DFT results

When Au substituting for Pt (next to 8 Pt and 4 V) in TiVPt6 (P4/mmm) (1 in 24) is calculated with r²SCAN, the substitutional energy is 0.8 eV.
When an Y-on-U substitution in cubic UAs (Fm-3m) (substitution level 1/16) is calculated with GGA-PBEsol, the a is 5.690 Å, the doped-site bond distance d_avg, averaged over the 6 nearest neighbours is 2.849 Å and the volume change per atom is 0.170 %.
When monoclinic SrCuBiSe3 (P2_1/m) is calculated with r²SCAN (remark: doubtful), the harmonic mean of the directional hole effective masses is 1.276 m0.
When the (001) face of orthorhombic MgSi2O5 (Cmcm) (9.6 Å thick layer) is calculated with GGA-PBEsol, the calculated minimum vertical band gap is 3.325 eV.
We ran HSE on Mg substituting for Ag in AgNiTe2 (R-3m) (1 in 7) and found that its substitutional energy is -0.9 eV.
When the (110) face of orthorhombic Mg2Rh (Cmcm) (12.4 Å thick layer) is calculated with vdW-DF3-opt1, the near-Fermi-level density of states (DOS, window half-width ≈ 0.2 eV) is 0.405 states/eV per atom.
When triclinic Zn25Cd2 (P1) (pair in the middle configuration) is calculated with r²SCAN, the closest separation of the Cd atom pair is 3.401 Å.
When neutral Al on the Mg site (next to 1 Al, 1 Cu and 10 Mg) in hexagonal Mg14CuAl (P-6m2) (simulation box of 48 atoms) is calculated with LDA, the near-Fermi-level density of states (DOS, window half-width ≈ 0.4 eV) is 0.316 states/eV per atom.
We ran GGA-PBEsol on the (100) face of tetragonal KCuFCl2 (I4/mcm) (10.5 Å thick layer) and found that its near-Fermi-level density of states (DOS, window half-width ≈ 0.2 eV) is 0.226 states/eV per atom.
We ran r²SCAN on a Fe-on-Cr substitution in monoclinic CrWN2 (Cm) (substitution level 1/8) (remark: doubtful: it includes the strain energy of another functional's geometry) and found that its substitutional energy is 0.8 eV.
When a Sc-on-Zn substitution in hexagonal ZnTe (P6_422) (substitution level 1/12) is calculated with r²SCAN, the a is 4.296 Å, the lattice constant c is 9.909 Å, the doped-site bond distance d_avg, averaged over the 4 nearest neighbours is 2.843 Å and the volume change per atom is 2.390 %.
We ran GGA-PBEsol on a S-on-As substitution in trigonal In2AlN2As (P3m1) (substitution level 1/4) and found that its near-Fermi-level density of states (DOS, window half-width ≈ 0.4 eV) is 0.075 states/eV per atom.
When a neutral Nb vacancy defect (next to 3 Nb and 5 Ru) in trigonal Nb2Ru (P-3m1) (simulation box of 54 atoms) is calculated with r²SCAN, the near-Fermi-level density of states (DOS, window half-width ≈ 0.4 eV) is 0.578 states/eV per atom.
When the (100) face of tetragonal TaMo (P4/nmm) (6.4 Å thick layer) is calculated with r²SCAN, the mean nearest-neighbor separation is 2.586 Å, the slab thickness d between the centres of the outermost atoms is 4.706 Å and the shortest interatomic distance is 2.512 Å.
When a Na-on-Sn substitution in rock salt SnTe (substitution level 1/16) is calculated with TM (remark: doubtful: it includes the strain energy of another functional's geometry), the substitutional energy is -1.0 eV.
We ran MS2 on triclinic In2B2As3Sb (P1) and found that its near-Fermi-level density of states (DOS, window half-width ≈ 0.4 eV) is 0.206 states/eV per atom.